First-principles data

Calculations on gaseous RhCp(OH2) (name: aqua(cyclopentadienyl)rhodium) with ωB97M-V without VV10//ωB97X-D3(BJ) (remark: not checked against measurements) yield a mean static electronic polarizability ⟨α⟩ of 14.5 Å3.
Calculations on Fe in place of Ti paired with a vacancy of O at the head-to-tail 90° domain wall on (101) in tetragonal PbTiO3 (charge +1, defect at (0.5, 0.5, 0.5) and (1, 0.5, 0.5) of the non-polar parent's cell, one defect per 89 Å² of wall) with r2SCAN on r2SCAN+rVV10 geometries (remark: not checked against measurements; a lower bound) yield an intrinsic domain-wall motion barrier (no defect) for the same wall area of 0.047 eV.